Calculations on Lu2Se3 in Ia-3, No. 206 with r²SCAN yield a calculated density of 7.14 g/cm3, a signed distance to the hull of all other phases (positive above) of 37 meV per atom and a cohesion energy of 5.31 eV atom⁻¹.
With r²SCAN, we obtain for a (10-10)-oriented Mg3Nb6O11 surface in P-3m1, No. 164 a surface energy σ of 1.76 J/m^2.